First-principles data

tetragonal ordered Sr$_{0.5}$Ca$_{0.5}$IrSi (P4mm, tetragonal), neutral iridium vacancy (VIr), 24-atom cell, chemical potentials of the pure elements by r2SCAN => formation energy 2.46 eV
Sn3PtS4Se4 (Pm), neutral S vacancy (site 1 of 4), 24-atom cell by DD-r2SCANH => calculated widest gap near the Fermi level 1.589 eV, calculated gap between filled and empty levels 1.589 eV